Calculations on a neutral As vacancy (site 1 of 4) in In5Al3As4Sb4 (space group R3m) (48-atom cell) with PBEsol (remark: doubtful) yield a net spin moment of the cell of 0.104 μB and a largest spin moment on one atom of 0.010 μB.

Calculations on Al replacing Sn (Al_Sn) in Hf2SnS3Se3 (space group P3m1) (1 of 4 replaced) with r2SCAN+D3(BJ) (remark: doubtful: the moment doesn't fit the electron count, so bands are partly filled on this k-mesh) yield a net spin moment of the cell of 0.689 μB and a largest spin moment on one atom of 0.036 μB.

With PBEsol, we obtain for N substituting for O (4-fold site) in Ba3Fe2O5Br2 (space group I213) (1 in 10) (remark: not the ground state) a net spin moment of the cell of 15 μB and a largest spin moment on one atom of 3.438 μB.

Calculations on a neutral Al vacancy (site 1 of 2) in Al2TaNbO8 (space group C2) (24-atom cell) with r2SCAN yield a net spin moment of the cell of 3 μB and a largest spin moment on one atom of 0.681 μB.

Calculations on As substituting for S in RbKS (space group Pnma) (1 in 8) with PBEsol yield a net spin moment of the cell of 1 μB and a largest spin moment on one atom of 0.628 μB.

Calculations on Co substituting for Si in ZnSiO3 (space group Ibam) (1 in 8) with r2SCAN yield a net spin moment of the cell of 5.001 μB and a largest spin moment on one atom of 3.193 μB.

Calculations on a neutral P vacancy (site 2 of 2) in Sr4P2ClBr (space group P2/m) (32-atom cell) with r2SCAN+D3(BJ) (remark: doubtful) yield a net spin moment of the cell of 0.000 μB and a largest spin moment on one atom of 0.000 μB.

Calculations on O replacing P (O_P) (site 3 of 3) in Ga4Al3P7 (space group R3) (1 of 21 replaced) with rev-vdW-DF2 (remark: doubtful) yield a net spin moment of the cell of 0.002 μB and a largest spin moment on one atom of 0.000 μB.

With LDA, we obtain for the neutral F vacancy (V_F) in K2NiF6 (space group Fm-3m) (36-atom host supercell) a net spin moment of the cell of 1 μB and a largest spin moment on one atom of 0.743 μB.

Calculations on Mn substituting for Ta in Ta2O5 (space group Pmmn) (12.5% Mn) with r2SCAN (remark: doubtful: the cell isn't fully relaxed) yield a net spin moment of the cell of 2 μB and a largest spin moment on one atom of 2.406 μB.

With HSE06, we obtain for Fe replacing Ge (Fe_Ge) in GeAs2Te4 (space group R-3m) (dopant: Fe, 14.3%) a net spin moment of the cell of 4 μB and a largest spin moment on one atom of 3.519 μB.

Calculations on In substituting for Hf in La2Hf3O9 (space group I23) (1 in 6) with LDA yield a net spin moment of the cell of 0.999 μB and a largest spin moment on one atom of 0.384 μB.

Calculations on Ge replacing P (Ge_P) (site 1 of 2) in Ga4P2AsSb (space group P222_1) (1 of 8 replaced) with r2SCAN+D3(BJ)-ATM (remark: doubtful) yield a net spin moment of the cell of 0.222 μB and a largest spin moment on one atom of 0.048 μB.

Calculations on Sc substituting for Gd (site 1 of 3) in monoclinic Gd2O3 (space group C2/m) (1 in 12) with PBEsol yield a net spin moment of the cell of 77 μB and a largest spin moment on one atom of 6.856 μB.

With SOGGA, we obtain for Cu replacing Zn (Cu_Zn) (site 1 of 2) in CdHgZnSe3 (space group P3m1) (1 of 6 replaced) (remark: doubtful: the moment doesn't fit the electron count, so bands are partly filled on this k-mesh) a net spin moment of the cell of 0.594 μB and a largest spin moment on one atom of 0.146 μB.

With r2SCAN+rVV10, we obtain for the neutral Co vacancy (V_Co) in FrCoF3 (space group P6_3/mmc) (30-atom host supercell) a net spin moment of the cell of 17 μB and a largest spin moment on one atom of 2.908 μB.

Calculations on a neutral Hf vacancy (site 4 of 5) in Hf5ZrN4O6 (space group Cm) (32-atom cell) with r2SCAN+D3(BJ)-ATM yield a net spin moment of the cell of 4 μB and a largest spin moment on one atom of 1.247 μB.

With PBEsol, we obtain for P replacing S (P_S) (site 2 of 5) in a sheet of ZrSn4S10 (1 of 20 replaced) (remark: doubtful) a net spin moment of the cell of 0.333 μB and a largest spin moment on one atom of 0.131 μB.

With WC, we obtain for a neutral F vacancy in SrPdF6 (space group R-3) (32-atom cell) a net spin moment of the cell of 1 μB and a largest spin moment on one atom of 0.672 μB.

Calculations on the neutral Ra vacancy (V_Ra) in Ra2FeTaO6 (space group Fm-3m) (40-atom host supercell) with r2SCAN (remark: not the ground state) yield a net spin moment of the cell of 18 μB and a largest spin moment on one atom of 3.715 μB.

With r2SCAN, we obtain for Br replacing Cl (Br_Cl) in PbFCl-type GdOCl (1 of 8 replaced) a net spin moment of the cell of 56 μB and a largest spin moment on one atom of 6.923 μB.

With HSE06, we obtain for the neutral Cs vacancy (V_Cs) in CsRbCa2Bi2 (space group P4mm) (24-atom host supercell) (remark: doubtful) a net spin moment of the cell of 1 μB.

With GAM, we obtain for Pb replacing Li (Pb_Li) in Na2LiRhH6 (space group Fm-3m) (1 of 4 replaced) (remark: doubtful: the moment doesn't fit the electron count, so bands are partly filled on this k-mesh) a net spin moment of the cell of 0.739 μB and a largest spin moment on one atom of 0.168 μB.

With r2SCAN+D3(BJ)-ATM, we obtain for Br replacing O (Br_O) (site 2 of 3) in Al4CO4 (space group Cmc2_1) (1 of 16 replaced) a net spin moment of the cell of 1 μB and a largest spin moment on one atom of 0.098 μB.